Calculated properties

Sc3AlB4 (space group Pmmm)
functional: r²SCAN
V/N: 12 Å^3/atom

CeMgNi4 (space group F-43m, #216)
functional: r²SCAN
V/N: 14 Å^3/atom

Sc2Fe3Pt (space group P63/mmc, #194)
functional: r²SCAN
V/N: 15 Å^3/atom

Ba5GeSi2 (space group I4/mcm)
functional: r²SCAN
V/N: 38 Å^3/atom

GaSnBrCl2 (space group P21/m, #11)
functional: r2SCAN+rVV10
V/N: 32 Å^3/atom

TiNi2B4 (space group Immm, #71)
functional: r²SCAN
V/N: 8 Å^3/atom

Ba3TiMoO8 (space group R3m, #160)
functional: r²SCAN
V/N: 17 Å^3/atom

Ca3YTi4O12 (space group Pm)
functional: r2SCAN+U
V/N: 11 Å^3/atom

CaLa3Mg (space group C2/m, #12)
functional: r²SCAN
V/N: 36 Å^3/atom

CsBr2 (space group I4/mmm, #139)
functional: r2SCAN+rVV10
V/N: 42 Å^3/atom

RaCuOsO5 (space group C2/c)
functional: r2SCAN+U
V/N: 14 Å^3/atom

C18H22N4O8 (space group P-1, #2)
functional: r2SCAN+rVV10
V/N: 9 Å^3/atom